DFT results

a test of r2SCAN's magnetic order (no splitting calculated) gives Gd3Y13O24 (space group P1) (remark: not an altermagnet) a HSE06 mean altermagnetic band splitting of 0.000 eV.

a study of an altermagnet's splitting in HSE06 (with r2SCAN+U's k-mesh correction) predicts that orthorhombic lanthanum ferrite (remark: from a coarse k-mesh) has a HSE06 mean altermagnetic band splitting of 0.011 eV.

a test of r2SCAN+U+rVV10's magnetic order (no splitting calculated) gives CuSiF6·4H2O (space group P21/c) (remark: not an altermagnet, but too close in energy to one to be ranked) a HSE06 mean altermagnetic band splitting of 0.000 eV.

a test of r2SCAN+U's magnetic order (no splitting calculated) predicts that V3O4 (space group P2) (remark: not an altermagnet) has a HSE06 mean altermagnetic band splitting of 0.000 eV.

a test of r2SCAN+U's magnetic order (no splitting calculated) gives ScTi2O5 (space group Cc) (remark: not an altermagnet) a HSE06 mean altermagnetic band splitting of 0.000 eV.

DFT-HSE06 predicts that ZnV4O9 (space group P4/n) has a HSE06 mean altermagnetic band splitting of 0.044 eV.

a test of r2SCAN+U's magnetic order (no splitting calculated) predicts that CaMnSiO5 (space group C2/c) has a HSE06 mean altermagnetic band splitting of 0.000 eV.

DFT-HSE06 predicts that KMgMnF6 (space group Cccm) has a HSE06 mean altermagnetic band splitting of 0.100 eV.

DFT-HSE06 gives FeScO3 (space group Pnma) a HSE06 mean altermagnetic band splitting of 0.030 eV.

DFT-HSE06 predicts that Sr2YbTaO6 (space group P21/c) has a HSE06 mean altermagnetic band splitting of 0.012 eV.

a study of an altermagnet's splitting in HSE06 (with r2SCAN's k-mesh correction) predicts that Co2O(PO4) (space group C2/c) (remark: from a coarse k-mesh) has a HSE06 mean altermagnetic band splitting of 0.078 eV.

a test of r2SCAN's magnetic order (no splitting calculated) gives Sr2MnN3 (space group Cmcm) (remark: not an altermagnet) a HSE06 mean altermagnetic band splitting of 0.000 eV.

a test of r2SCAN's magnetic order (no splitting calculated) gives CuCr3TeS4 (space group Pna21) a HSE06 mean altermagnetic band splitting of 0.000 eV.

DFT-HSE06 gives Fe12V5O26(PO4) (space group C2) a HSE06 mean altermagnetic band splitting of 0.229 eV.

DFT-HSE06 predicts that CeAgCl6 (space group P21/c) has a HSE06 mean altermagnetic band splitting of 0.014 eV.

a test of r2SCAN's magnetic order (no splitting calculated) predicts that LiNdCu2O4 (space group P42/mmc) has a HSE06 mean altermagnetic band splitting of 0.000 eV.

DFT-HSE06 gives ZrTcO4 (space group P-421m) a HSE06 mean altermagnetic band splitting of 0.105 eV.

DFT-HSE06 predicts that Fe2VO5 (space group Cc) has a HSE06 mean altermagnetic band splitting of 0.049 eV.

a test of r2SCAN+U's magnetic order (no splitting calculated) gives Cu2PtO4 (space group C2/m) (remark: not an altermagnet, but too close in energy to one to be ranked) a HSE06 mean altermagnetic band splitting of 0.000 eV.

a test of r2SCAN+U's magnetic order (no splitting calculated) predicts that NaCe2Cl6 (space group P42/m) (remark: not an altermagnet, but too close in energy to one to be ranked) has a HSE06 mean altermagnetic band splitting of 0.000 eV.

DFT-HSE06 gives BiMnO2F (space group Cm) a HSE06 mean altermagnetic band splitting of 0.048 eV.

DFT-HSE06 predicts that Li3YMn2Zr2N6 (space group Cm) has a HSE06 mean altermagnetic band splitting of 0.095 eV.

a test of r2SCAN+U's magnetic order (no splitting calculated) predicts that trititanium pentoxide (space group P21/c) (remark: not an altermagnet) has a HSE06 mean altermagnetic band splitting of 0.000 eV.

a test of r2SCAN's magnetic order (no splitting calculated) gives MnScO3 (space group Cc) (remark: not an altermagnet) a HSE06 mean altermagnetic band splitting of 0.000 eV.